According to HSE06, Mg-on-Ga substitution near the Si3N4/polar GaN interfaces (0.9 Å into the GaN from interface 1, the Ga face, (0001), of GaN against Si3N4) (remark: one site in one model; shallow levels aren't counted) has an equilibrium trap charge state with the Fermi level at Ev of GaN of 0.00 e and a q(EF = E_CBM), GaN of -1 e.

At the rev-vdW-DF2 level, a bilayer of GaSe-type GaInS2 (S-Ga-In-S from the bottom) on ZrS2 midway between AbC AccA and AbC BaaB stacking (sites lettered from the bottom, anions in capitals, strained to a common lattice) (remark: not checked against measurements) shows an energy relative to AbC AccA stacking of 18.86 meV per unit cell, an interlayer separation measured between the facing planes of atoms of 3.132 Å and an out-of-plane potential difference (top minus bottom, in vacuum) of -347.5 mV.

At the r2SCAN+rVV10 on rev-vdW-DF2 geometries level, an ordered monolayer of the thiol C12H10S (R-SH → RS* + ½ H2, R = biphenyl-4-yl) on clean Ni(111) (remark: not checked against measurements; a small difference, which magnifies errors) shows an energy change per molecule added on taking the packing density from 3.21 to 3.85 per nm² (negative if energy is released) of -2.3 eV and an energy change per molecule added on taking the packing density from 3.85 to 4.81 per nm² (negative if energy is released) of -2.7 eV.

According to HSE06, the Ba–Ti complex (Ba_Hf–Ti_Hf) in baddeleyite-type HfO2 (charge -3, spin 1/2, about C1 symmetry) has a net spin magnetization summed over all Ba sites of 0.00 electrons, a net spin magnetization summed over all Hf sites of 0.01 electrons, a net spin magnetization summed over all O sites of 0.08 electrons and a net spin magnetization summed over all Ti sites of 0.91 electrons.

At the r2SCAN on r2SCAN+rVV10 geometries level, a Cl atom (bonded to Ti of the surface) of reacted SiCl4 (split into Cl3Si (on O and Ti) and Cl (on Ti)) on clean (101)-oriented anatase-type TiO2 surface (coverage 0.86 per nm²) (remark: other products may be lower) shows a Bader effective charge of chlorine in the ground state of -0.55 e, a final-state Bader charge of Cl, including the core-hole charge of 0.08 e and a Bader electrons gained by the adsorbate upon core-hole creation (overestimates the charge transfer) of 0.33.

According to RPBE, interfacial diffusion of Ti at the Cu(111)/Ru(0001) coincidence interface (matched at 13:12 surface cells, rotated by 16.1°, Ru strained by -2.7% and -2.7%) (remark: the same calculation in r2SCAN missed its lab check; an idealized interface) has an energy of substitutional Ti relative to the lowest-energy Ti configuration there of 0.00 eV and an energy of the Ti–vacancy complex on Cu sites above the most stable Ti configuration there of 0.73 eV.

At the RPBE on r2SCAN geometries level, an In dopant on a Ni site in orthorhombic Ni2Si in Pnma (the lowest of the inequivalent sites) (remark: not checked against measurements) shows an In impurity formation energy, referenced to bulk In and bulk Ni of 2.96 eV.

According to r2SCAN+rVV10, S-covered Au(100) at a coverage of 11.9 S atoms/nm², starting from the clean surface (1.34 nm² cell) (remark: a rebuilt layer, which a real surface needn't reach; from a provisional projection) has a pre-modification mean ICOHP of intact back bonds to Au for lifted surface Au coordinated by 2 added S of -0.74 eV and an ICOHP_avg of the unbroken back bonds to Au following modification (raised surface Au bearing 2 added S) of -0.46 eV.